Computed values

PBE run on thortveitite (scandium disilicate), +3% biaxial strain in the (001) plane, other dimensions held (remark: doubtful) finished: strain-induced change in total energy = 21.40 meV/atom
PW91 run on Pt3Ti3GeSi2 (P-6, #174) finished: theoretical energy band gap = 0.0 eV